Computed values

tetragonal Mn₆Ir₂N (I4/mmm, No. 139) by r2SCAN meta-GGA → D_calc 10.32 g/cm^3, crystal binding energy relative to isolated atoms 4.70 eV per atom, D(EF) 0.402 per eV per atom
hexagonal LaPdAs (P6₃/mmc, No. 194) by r2SCAN meta-GGA → theoretical band-gap energy 0.00 eV
orthorhombic LaLuAl₂O₆ (Pmc2₁, No. 26) by r2SCAN meta-GGA → rigidity modulus 121 GPa, tensile modulus 304 GPa
Pb2TeI2 (R-3m) by rev-vdW-DF2 → formation enthalpy -0.53 eV per atom
Na4MoFe2As4 (P-42m) by a study of an altermagnet's splitting in HSE06 (with r²SCAN+rVV10's k-mesh correction) (remark: from a coarse k-mesh) → mean altermagnetic spin-splitting energy calculated with the HSE06 hybrid functional 0.178 eV
Mg3B2N4 (P-3m1) by r2SCAN meta-GGA → D_calc 2.34 g/cm^3, crystal binding energy relative to isolated atoms 5.00 eV per atom
monoclinic Li₃Cu₃V₂O₈ (C2/c, No. 15) by r2SCAN meta-GGA → formation enthalpy -1.95 eV per atom
tetragonal YSc₂Si₂ (P4₂/mnm, No. 136) by r2SCAN meta-GGA → formation enthalpy -0.78 eV per atom
alpha-TiNI by r²SCAN+D3 → D_calc 5.03 g/cm^3, energy relative to the most stable decomposition products -3 meV atom⁻¹
Cu2MgTiS4 (Pmn21) by r2SCAN meta-GGA → formation enthalpy -1.07 eV per atom
orthorhombic Sr₂La₂Fe₄O₁₁ (Amm2, No. 38) by r2SCAN meta-GGA → V/N 12.6 Å³/atom
triclinic Mg₄S₅O₁₈ (P1̄, No. 2) by r²SCAN+rVV10 → compression modulus 71 GPa
monoclinic Bi₂BrCl₅ (P2₁/m, No. 11) by DFT (PBE) → formation enthalpy -0.96 eV per atom
GdU2O5F (Imm2) by r2SCAN meta-GGA → formation enthalpy -3.81 eV per atom
tetragonal NpPt₂Si₂ (P4/nmm, No. 129) by r2SCAN meta-GGA → formation enthalpy -1.02 eV per atom
cubic Sr₂MnFeO₆ (Fm3̄m, No. 225) by r²SCAN+U → V/N 11.4 Å³/atom
tetragonal Li₂CuGeO₄ (I4̄2m, No. 121) by r2SCAN meta-GGA (remark: the magnetic order is undecided) → total magnetic moment per atom 0.12 μB/atom
AgPaSe3 (Cmc21) by r²SCAN+D4 → V/N 24.9 Å³/atom
Tl6UO12 (R-3) by r2SCAN meta-GGA → theoretical direct band gap 0.81 eV
triclinic LiSrC₂N (P1, No. 1), no spin by r2SCAN meta-GGA → D_calc 3.03 g/cm^3, crystal binding energy relative to isolated atoms 5.14 eV per atom
cubic Mn₂MoO₄ (Fd3̄m, No. 227), double counting: following, kelvin: 600 by PBEsol+DMFT at 600 K → magnetic-ion contribution to the states at the poorer edge of that gap 69 %
orthorhombic La₂SeS₂ (Pnma, No. 62) by HSE06 hybrid DFT → theoretical band-gap energy 1.47 eV
antifluorite Be₂Si by r2SCAN meta-GGA → V/N 12.3 Å³/atom
orthorhombic ScHfIr₈ (Amm2, No. 38), no spin by r2SCAN meta-GGA → rigidity modulus 168 GPa, tensile modulus 425 GPa
monoclinic LaSeBr (P2₁/c, No. 14) by r²SCAN+rVV10 → energy relative to the most stable decomposition products 17 meV atom⁻¹
orthorhombic GdBiMn₂O₆ (Pmc2₁, No. 26) by r2SCAN meta-GGA → formation enthalpy -2.32 eV per atom
cubic Cs₂AgIrCl₆ (Fm3̄m, No. 225) by r²SCAN+rVV10 → formation enthalpy -1.44 eV per atom
MoI2Cl (Cmcm) by r²SCAN linear response, mean field → molecular-field Néel point from a linear-response calculation 511 K
tetragonal CaFe₂Si₂ (I4/mmm, No. 139) by r2SCAN meta-GGA → formation enthalpy -0.35 eV per atom
HgCl2 (Pnma) by rev-vdW-DF2 → total magnetic moment per atom 0.00 μB/atom
monoclinic Ti₃Br₈ (C2, No. 5) by r²SCAN+rVV10 → V/N 26.6 Å³/atom
orthorhombic Cr₂O₃F (Amm2, No. 38) by HSE06 hybrid DFT → largest local moment 2.36 μB, magnetization 0.98 T, energy by which FM order is favored over the best competing order 2 meV per magnetic atom